Calculated properties

Within r²SCAN on rescaled RPBE geometries, He bound to a monovacancy in Co (P6_3/mmc) (FM spin configuration) (remark: not checked against measurements; this functional tends to overestimate metals' moments) is found to have a log10 of the vacancy concentration per host atom required to trap 50% of the He at 100 °C of -31.2, a log10 of the vacancy concentration per host atom required to trap 50% of the He at 400 °C of -17.1 and a log10 of the vacancy concentration per host atom required to trap 50% of the He at 800 °C of -10.6.